RhAuSe2 (P63/mmc) / DFT-r2SCAN / volume per atom 22.0 Å³/atom
RuTi4 (I4/m) / SevenNet-0 (machine-learned potential) (remark: without LO-TO splitting) / highest Γ-point phonon frequency 189 cm-1
NiYS3 (Pnma), biaxially strained by -3% in the (001) plane, cell otherwise fixed / DFT-r2SCAN / calculated bandgap 0.00 eV
Zn2Au2Ca3Sb4 (P-3m1) / DFT-HSE06 / electronic DOS in a window of about ±0.4 eV centered on the Fermi energy 0.078 states/eV per atom